First-principles data

With DFT-r2SCAN, we obtain for orthorhombic Ag3Au4 in Immm, orthorhombic a bulk elastic modulus of 131 GPa. With r²SCAN+rVV10 shifted to the HSE06 gap, we obtain for tetragonal Sr3In2O5Br2 in I4/mmm, tetragonal a direct absorption onset at α = 1 μm⁻¹ of 4.27 eV, a calculated E_onset − E_g of 1.05 eV, a direct absorption onset at α = 10 μm⁻¹ of 5.39 eV, an α at 589 nm (direct transitions only) of 0.00 per μm and a η_max of an ideal 0.5 μm thick solar cell (direct transitions only) of 0.0 %. Calculations on tetragonal LaRh2Cu4 in I4/mmm, tetragonal with DFT-r2SCAN yield a lightness in the CIE L*a*b* color space of 79, a CIELAB a* of 2, a colour coordinate b* of 5 and a C* value in CIELAB color space of 5. Calculations on orthorhombic Pt5Cu2Au in Pbam, orthorhombic with DFT-r2SCAN yield a density of states at the Fermi energy including spin-orbit interaction of 0.92 per eV per atom.